DFT results

compound, system, functional, breaking Si-C bond distance at the TS [angstrom], "transition-state imaginary-mode wavenumber with immobile slab atoms, sign dropped [cm⁻¹]", net QTAIM charge on the adsorbate in the transition state [e], zero-point energy correction to the forward activation energy [eV]
SiH(CH₃)₃* → SiH(CH₃)₂* + CH₃* on Ir(111) precovered with 7.8 Si atoms/nm², A = 1.03 nm², rev-vdW-DF2, 2.55, 189, -0.08, -0.05